Task: estimate the HSE06 on r2SCAN geometries result for an O atom (bonded to 2 In and 2 Ga; to 2 In, 1 Ga and 1 Zn without the defect; 3.61 Å from the defect) at interstitial H (charge -1; as H on metal; nearest metals Zn at 1.7 Å, In at 1.8 Å, Zn at 2.9 Å, Ga at 3.2 Å and In at 3.4 Å) in amorphous InGaZnO4 (cooled at 270 K/ps) (remark: such values missed their lab check; a learned potential made the glass; usually not the lowest form at this charge; includes a lasting rearrangement of the glass).
Answer: nuclear quadrupole coupling constant C_Q of ¹⁷O 1.44 MHz